compound & case & theory & remark & N-H bond length, charge state 0 [Å] & ν̃_harm(N-H), charge state 0 [cm⁻¹] & anharmonic N-H stretch wavenumber, charge state 0 [cm⁻¹] & harmonic ω(N-D) at charge state 0 [cm⁻¹] & anharmonic fundamental N–²H stretch wavenumber, charge state 0 [cm⁻¹] \\
\hline
N dangling bond (backed by two Si) with added H near the interface of SiO2 on Si3N4 (model 2) & 1.6 Å into the a-Si3N4 from interface 2 & DFT (r2SCAN) & one site in one model; this method missed its lab check & 1.014 & 3532 & 3389 & 2581 & 2504 \\
complex of added H and an N dangling bond (two Si nearest neighbors) in the vicinity of the Si3N4/Si(001) interface & 0.1 Å into the a-Si3N4 from interface 2 & DFT (r2SCAN) & one site in one model; this method missed its lab check & 1.027 & 3256 & 3021 & 2379 & 2255 \\
•N≡Ga3 dangling bond with an added H, near the interface of Si3N4 on polar-face GaN & 1.0 Å from the Si3N4/N-face GaN(000-1) interface (interface 2), on the GaN side & DFT (r2SCAN) & one site in one model; this method missed its lab check & 1.024 & 3338 & 3150 & 2439 & 2339 \\